{"compound": "bixbyite In2O3", "space_group": "Ia-3", "system": "gallium–nitrogen defect pair (Ga_In–N_O), charge +3, spin 1, on the In site with 6 O at a mean 2.19 Å, about C1 symmetry, nucleus: In with 6 O at 2.09 to 2.48 Å, 3.36 Å from the atom with the most spin", "method": "r2SCAN on HSE06 geometries", "remark": "the ground state is unsure", "e²Qq/h of ¹¹⁵In [MHz]": 280, "spin-up minus spin-down electron count in the atom's Voronoi cell [electrons]": 0.007}